First-principles data

the Cl⁻ + FeOCl⁺ ion-pair channel of gas-phase FeOCl$_2$ under electron impact was studied in r2SCAN-D4//ωB97X-D3(BJ) (remark: not checked against measurements), where its thermodynamic threshold energy at 0 K equals 9.25 eV.

Within PBE0-D3(BJ)//ωB97X-D3(BJ), the gas-phase dissociative electron attachment e⁻ + Ru(EtCp)Et(CO)2 → Ru(EtCp)Et(CO)⁻ (rearranged) + CO (remark: not checked against measurements) is found to have a thermodynamic threshold energy at 0 K of 0.98 eV.

Within CCSD(T)//ωB97X-D3(BJ), the gas-phase electron-impact dissociative ionization e + MgBr$_2$ → MgBr⁺ + Br + 2e (remark: not checked against measurements) is found to have a thermodynamic threshold energy at 0 K of 11.71 eV.

the gas-phase dissociative electron attachment e⁻ + GaMe2(GeH3) → GaMe2⁻ + GeH3 was studied in ωB97M-V//ωB97X-D3(BJ) (remark: not checked against measurements), where its thermodynamic threshold energy at 0 K equals 1.87 eV.

the gas-phase dissociative electron attachment e⁻ + Sn(OtBu)2 → Sn(OtBu)⁻ + OtBu was studied in PBE0-D3(BJ)//ωB97X-D3(BJ) (remark: not checked against measurements), where its thermodynamic threshold energy at 0 K equals 2.44 eV.

Within PBE0-D3(BJ)//ωB97X-D3(BJ), the gas-phase reaction e + CHFClBr → CHFBr + Cl⁺ + 2e is found to have a thermodynamic threshold energy at 0 K of 16.35 eV.

Within PBE0-D3(BJ)//ωB97X-D3(BJ), the gas-phase dissociative ionization e⁻ + PFBr2 → PBr2 + F⁺ + 2 e⁻ (remark: not checked against measurements) is found to have a thermodynamic threshold energy at 0 K of 22.14 eV.

the gas-phase dissociative electron attachment e⁻ + Ir(C5Me5)(C2H4) → Ir(C2H4) + C5Me5⁻ was studied in PBE0-D3(BJ)//ωB97X-D3(BJ) (remark: not checked against measurements), where its thermodynamic threshold energy at 0 K equals 2.85 eV.

Within B2GP-PLYP-D3(BJ)//ωB97X-D3(BJ), the gas-phase dissociative ionization e⁻ + Bi(SiH3)2 → Bi(SiH3)⁺ + SiH3 + 2 e⁻ (remark: not checked against measurements) is found to have a thermodynamic threshold energy at 0 K of 9.53 eV.

the gas-phase dissociative electron attachment e⁻ + TiCl(OEt) → Ti(OEt)⁻ + Cl was studied in PBE0-D3(BJ)//ωB97X-D3(BJ) (remark: not checked against measurements), where its thermodynamic threshold energy at 0 K equals 4.61 eV.

Within ωB97M-V//ωB97X-D3(BJ), the gas-phase dissociative ionization e⁻ + CF3CH=CHCF3 → CF3CHCCF3⁺ + H + 2 e⁻ (parent molecule: (E)-1,1,1,4,4,4-hexafluoro-2-butene) is found to have a thermodynamic threshold energy at 0 K of 14.58 eV.

Within B2GP-PLYP-D3(BJ)//ωB97X-D3(BJ), the gas-phase dissociative electron attachment e⁻ + C2F5I → CF2ICF2⁻ (as loosely held pieces) + F (parent molecule: pentafluoroiodoethane) (remark: not checked against measurements) is found to have a thermodynamic threshold energy at 0 K of 2.06 eV.

Within ωB97M-V//ωB97X-D3(BJ), the gas-phase dissociative electron attachment e⁻ + AlMe(NCO) → AlMe + NCO⁻ (remark: not checked against measurements) is found to have a thermodynamic threshold energy at 0 K of 0.13 eV.

Within CCSD(T)//ωB97X-D3(BJ), the gas-phase dissociative ionization e⁻ + GaH2(OiPr) → GaH2 + OiPr⁺ (rearranged) + 2 e⁻ (remark: not checked against measurements) is found to have a thermodynamic threshold energy at 0 K of 9.89 eV.

the gas-phase ion-pair formation e⁻ + SnH3(OiPr) → SnH3⁻ + OiPr⁺ (rearranged) + e⁻ was studied in r2SCAN-D4//ωB97X-D3(BJ) (remark: not checked against measurements), where its thermodynamic threshold energy at 0 K equals 6.94 eV.

Within PBE0-D3(BJ)//ωB97X-D3(BJ), ClF⁻ formation by electron attachment to gas-phase ClOF with loss of a neutral oxygen atom (remark: not checked against measurements) is found to have a thermodynamic threshold energy at 0 K of -0.70 eV.

Within B2GP-PLYP-D3(BJ)//ωB97X-D3(BJ), the gas-phase dissociative ionization e⁻ + GeMeF → GeF + CH3⁺ + 2 e⁻ (remark: not checked against measurements) is found to have a thermodynamic threshold energy at 0 K of 12.51 eV.

Within r2SCAN-D4//ωB97X-D3(BJ), the gas-phase dissociative ionization e⁻ + HfPhCl3 → HfPhCl2⁺ (rearranged) + Cl + 2 e⁻ (remark: not checked against measurements) is found to have a thermodynamic threshold energy at 0 K of 11.99 eV.

Within PBE0-D3(BJ)//ωB97X-D3(BJ), dissociative electron attachment to gas-phase TiF$_2$Cl$_2$ yielding Cl⁻ and TiF$_2$Cl (remark: not checked against measurements) is found to have a thermodynamic threshold energy at 0 K of 0.39 eV.

Within CCSD(T)//ωB97X-D3(BJ), the gas-phase dissociative ionization e⁻ + SeH(SiMe3) → SeH + SiMe3⁺ + 2 e⁻ (remark: not checked against measurements) is found to have a thermodynamic threshold energy at 0 K of 9.77 eV.

Within r2SCAN-D4//ωB97X-D3(BJ), the gas-phase ion-pair formation e⁻ + Rh(MeCp)(CO)2 → Rh(CO)2⁺ + MeCp⁻ + e⁻ (remark: not checked against measurements; a ground state's spin is unsure) is found to have a thermodynamic threshold energy at 0 K of 10.18 eV.

the gas-phase ion-pair formation e⁻ + HfCl3(OiPr) → HfCl3⁻ + OiPr⁺ (rearranged) + e⁻ was studied in r2SCAN-D4//ωB97X-D3(BJ) (remark: not checked against measurements), where its thermodynamic threshold energy at 0 K equals 9.88 eV.

Within PBE0-D3(BJ)//ωB97X-D3(BJ), the gas-phase dissociative ionization e⁻ + AsH2Et → AsHEt⁺ + H + 2 e⁻ (remark: not checked against measurements) is found to have a thermodynamic threshold energy at 0 K of 10.90 eV.

the gas-phase dissociative electron attachment e⁻ + MgMeCl → MgCl + CH3⁻ was studied in B2GP-PLYP-D3(BJ)//ωB97X-D3(BJ) (remark: not checked against measurements), where its thermodynamic threshold energy at 0 K equals 2.68 eV.

Within PBE0-D3(BJ)//ωB97X-D3(BJ), the gas-phase ion-pair formation e⁻ + C2F5CH=CH2 → C2F5⁻ + C2H3⁺ + e⁻ (parent molecule: 3,3,4,4,4-pentafluoro-1-butene) (remark: not checked against measurements) is found to have a thermodynamic threshold energy at 0 K of 11.42 eV.

the gas-phase dissociative ionization e⁻ + MgCp(NHMe) → Mg(NHMe)⁺ + Cp + 2 e⁻ was studied in PBE0-D3(BJ)//ωB97X-D3(BJ) (remark: not checked against measurements), where its thermodynamic threshold energy at 0 K equals 10.55 eV.

Within r2SCAN-D4//ωB97X-D3(BJ), the gas-phase dissociative electron attachment e⁻ + AlMe3(OMe2) → AlMe2(OMe2) + CH3⁻ (remark: not checked against measurements) is found to have a thermodynamic threshold energy at 0 K of 3.52 eV.

Within B2GP-PLYP-D3(BJ)//ωB97X-D3(BJ), the S⁻ + WS⁺ ion-pair channel of gas-phase WS$_2$ under electron impact (remark: not checked against measurements; a ground state's spin is unsure; spin-contaminated) is found to have a thermodynamic threshold energy at 0 K of 10.88 eV.

the gas-phase electron-impact dissociative ionization e + SiCl$_2$Br → SiClBr⁺ + Cl + 2e was studied in B2GP-PLYP-D3(BJ)//ωB97X-D3(BJ) (remark: not checked against measurements), where its thermodynamic threshold energy at 0 K equals 12.16 eV.

Within r2SCAN-D4//ωB97X-D3(BJ), the gas-phase dissociative electron attachment e⁻ + Zr(vinyl)Cl3 → ZrCl3 + C2H3⁻ (remark: not checked against measurements) is found to have a thermodynamic threshold energy at 0 K of 2.76 eV.

the gas-phase dissociative electron attachment e⁻ + SiCl2(NHtBu) → SiCl2 + NHtBu⁻ was studied in PBE0-D3(BJ)//ωB97X-D3(BJ) (remark: not checked against measurements), where its thermodynamic threshold energy at 0 K equals 2.03 eV.

Within PBE0-D3(BJ)//ωB97X-D3(BJ), the gas-phase electron-impact dissociative ionization e + SiH$_2$(NH$_2$)$_2$ → SiH(NH$_2$)$_2$⁺ + H + 2e (remark: not checked against measurements) is found to have a thermodynamic threshold energy at 0 K of 9.68 eV.